* Hf-on-Si substitution near the interface between an orthorhombic Hf0.5Zr0.5O2(100) overlayer and amorphous SiO2, at a depth of 1.0 Å in amorphous SiO2 from interface 2, 5-fold coordinated by O: HSE06 (remark: one site in one model; a metastable level; involves a charge at which the stack's own anions bond to each other; this method missed its lab check) CTL (+2/+1) relative to the o-Hf0.5Zr0.5O2 VBM 2.13 eV, depth of the (+2/+1) trap level below the conduction band edge of orthorhombic Hf0.5Zr0.5O2 3.44 eV, defect level (+2/+1) above E_V of a-SiO2 2.61 eV, thermodynamic transition level (+2/+1), energy below the conduction band minimum of amorphous SiO2 4.87 eV